First-principles data

When the complex formed by substitutional Sc on the Al site and substitutional Hf on the Al site in wurtzite AlN (P6₃mc) (lowest formation energy configuration for each q) is calculated with DFT-HSE06 (remark: not checked against measurements), the formation energy change ΔE_form at the VBM for defect charge +1 and a -1.5% hydrostatic change in cell volume is 297 meV, the formation energy change ΔE_form at the VBM for defect charge +1 and a +1.5% hydrostatic change in cell volume is -287 meV, the formation energy at -2% (001) biaxial strain relative to the unstrained crystal, charge state +1, Fermi level at the valence band maximum is 610 meV, the formation energy at +2% (001) biaxial strain relative to the unstrained crystal, charge state +1, Fermi level at the valence band maximum is -631 meV, the change in defect formation energy at -1% strain under uniaxial stress along [100] for charge state +1, most favorable orientation, Fermi level at the VBM is 101 meV and the change in defect formation energy at +1% strain under uniaxial stress along [100] for charge state +1, most favorable orientation, Fermi level at the VBM is -116 meV.
We ran DFT-HSE06 on Sc on Hf's site next to Si on Hf's site in monoclinic HfO2 (P21/c) (in its lowest form at each charge) (remark: not checked against measurements) and found that its formation energy change ΔE_form at the VBM for defect charge -1 and a -1.5% hydrostatic change in cell volume is 15 meV, its formation energy change ΔE_form at the VBM for defect charge -1 and a +1.5% hydrostatic change in cell volume is -6 meV, its formation energy at -2% (001) biaxial strain relative to the unstrained crystal, charge state -1, Fermi level at the valence band maximum is -158 meV, its formation energy at +2% (001) biaxial strain relative to the unstrained crystal, charge state -1, Fermi level at the valence band maximum is 2 meV, its ΔEf (q = -1, EF = E_VBM) at -1% strain under uniaxial stress along [100] is 83 meV and its ΔEf (q = -1, EF = E_VBM) at +1% strain under uniaxial stress along [100] is -90 meV.
We ran DFT-HSE06 on the complex formed by the Al vacancy and substitutional Ge on the Al site in α-Al₂O₃ (R3̄c) (lowest formation energy configuration for each q) (remark: the supercell may bias an open shell's anisotropy; not checked against measurements) and found that its formation energy change ΔE_form at the VBM for defect charge -1 and a -1.5% hydrostatic change in cell volume is 97 meV, its formation energy change ΔE_form at the VBM for defect charge -1 and a +1.5% hydrostatic change in cell volume is -110 meV, its formation energy at -2% (001) biaxial strain relative to the unstrained crystal, charge state -1, Fermi level at the valence band maximum is -34 meV, its formation energy at +2% (001) biaxial strain relative to the unstrained crystal, charge state -1, Fermi level at the valence band maximum is -296 meV, its change in defect formation energy at -1% strain under uniaxial stress along [100] for charge state -1, most favorable orientation, Fermi level at the VBM is -13 meV and its change in defect formation energy at +1% strain under uniaxial stress along [100] for charge state -1, most favorable orientation, Fermi level at the VBM is -60 meV.
We ran DFT-HSE06 on Pt on Si's site next to Sb on Si's site in diamond cubic Si (Fd-3m) (in its lowest form at each charge) (remark: the spin is unsure) and found that its formation energy change ΔE_form at the VBM for defect charge -1 and a -1.5% hydrostatic change in cell volume is 94 meV, its formation energy change ΔE_form at the VBM for defect charge -1 and a +1.5% hydrostatic change in cell volume is -94 meV, its E_f(ε) − E_f(0) for charge state q = -1 with EF at the VBM, biaxial strain ε = -2% in the (001) plane, most favorable orientation is -110 meV, its E_f(ε) − E_f(0) for charge state q = -1 with EF at the VBM, biaxial strain ε = +2% in the (001) plane, most favorable orientation is -604 meV, its change in defect formation energy at -1% strain under uniaxial stress along [110] for charge state -1, most favorable orientation, Fermi level at the VBM is -136 meV and its change in defect formation energy at +1% strain under uniaxial stress along [110] for charge state -1, most favorable orientation, Fermi level at the VBM is -151 meV.